According to HSE06, N_O point defect close to the interface of amorphous HfO2 on amorphous In3GaZn2O8 (at a depth of 6.4 Å in amorphous In3GaZn2O8 from interface 1, with 1 Ga, 2 In and 1 Zn nearest neighbors) (remark: one site in one model; a metastable level; includes a wider rearrangement of the stack; this method missed its lab check) has a thermodynamic transition level ε(+3/+2) relative to the valence band maximum of amorphous In3GaZn2O8 of 1.15 eV, a conduction band minimum of amorphous In3GaZn2O8 minus the (+3/+2) charge transition level of 1.12 eV, a thermodynamic transition level ε(+3/+2) relative to the valence band maximum of amorphous HfO2 of 1.30 eV and a conduction band minimum of amorphous HfO2 minus the (+3/+2) charge transition level of 4.25 eV.